Calculated properties

crystal, case, method, remark, result
B substituting for Si at the coincidence interface of C54 TiSi2(001) with Ta-terminated WC-type TaN(0001), "one solute atom per 1.38 nm², matched at 7:19 surface cells, rotated by 4.2°, TaN strained by -1.2% and -1.8%, with a the shortest axis and c the longest", r2SCAN, "not checked against measurements; an idealized interface, with no sites tried inside the TaN; the host has moments that may be an artifact; the conductor would break within itself first", free-surface segregation energy from a substitutional site in bulk TiSi2 (negative if bound) (solute on the TiSi2 fracture surface) -2.02 eV
Al substituting for Ti at the coincidence interface of C54 TiSi2(001) with two sheets of graphene, "one solute atom per 0.59 nm², matched at 1:4 surface cells, rotated by 0.1°, graphene strained by -2.8% and -3.4%, with a the shortest axis and c the longest", r2SCAN+rVV10, "not checked against measurements; an idealized interface, with no sites tried inside the graphene", free-surface segregation energy from a substitutional site in bulk TiSi2 (negative if bound) (solute on the TiSi2 fracture surface) -2.36 eV
Si occupying an interfacial Ti site in the coherent C54 TiSi2(001)/O-terminated α-quartz SiO2(0001) heterostructure, "one antisite atom per 0.59 nm², matched at 1:1 surface cells, rotated by 0.1°, SiO2 strained by -2.9% and -3.4%, with a the shortest axis and c the longest", r2SCAN, "not checked against measurements; an idealized interface, with no sites tried inside the SiO2; the host has moments that may be an artifact; the conductor would break within itself first; the fracture surfaces are metastable; the bare oxygen-rich face may have a lower form", free-surface segregation energy from a substitutional site in bulk TiSi2 (negative if bound) (antisite atom on the TiSi2 fracture surface) -4.98 eV
Si substituting for Ti at the metastable form of the coincidence interface of C54 TiSi2(001) with N-terminated TiN(111), "one antisite atom per 1.38 nm², matched at 7:19 surface cells, rotated by 4.2°, TiN strained by -3.1% and -3.6%, with a the shortest axis and c the longest", r2SCAN, "not checked against measurements; an idealized interface, with no sites tried inside the TiN; the clean interface may be only metastable; the fracture surfaces are metastable; the host has moments that may be an artifact; the conductor would break within itself first", free-surface segregation energy from a substitutional site in bulk TiSi2 (negative if bound) (antisite atom on the TiN fracture surface) -6.83 eV
Si substituting for Ti at the coincidence interface of C54 TiSi2(001) with Ru(0001), "one antisite atom per 0.79 nm², matched at 1:3 surface cells, rotated by 29.9°, Ru strained by 2% and 1.4%, with a the shortest axis and c the longest", r2SCAN, "not checked against measurements; an idealized interface, with no sites tried inside the Ru; the conductor would break within itself first", free-surface segregation energy from a substitutional site in bulk TiSi2 (negative if bound) (antisite atom on the TiSi2 fracture surface) -3.43 eV